r²SCAN+rVV10 with HSE06 band edges predicts that the hexagonal BN(0001)/GdAlO₃(110) interface (remark: 4f levels left out) has a band offset VBM(BN) − VBM(GdAlO₃) of 0.00677 eV and a band offset CBM(BN) − CBM(GdAlO₃) of -1.31 eV. r²SCAN+rVV10 with HSE06 band edges gives the CuInSe₂(101)/CuAlSe₂(101) interface a band offset VBM(CuInSe₂) − VBM(CuAlSe₂) of 0.314 eV and a band offset CBM(CuInSe₂) − CBM(CuAlSe₂) of -1.25 eV. r²SCAN+rVV10 with HSE06 band edges predicts that the hexagonal MoS₂(0001)/CaZn₂P₂(0001) interface has a band offset VBM(MoS₂) − VBM(CaZn₂P₂) of -0.657 eV and a band offset CBM(MoS₂) − CBM(CaZn₂P₂) of -0.707 eV. r²SCAN+rVV10 with HSE06 band edges gives the ε-GaSe(0001)/GeSe(100) interface a band offset VBM(GaSe) − VBM(GeSe) of -0.568 eV and a band offset CBM(GaSe) − CBM(GeSe) of -0.120 eV.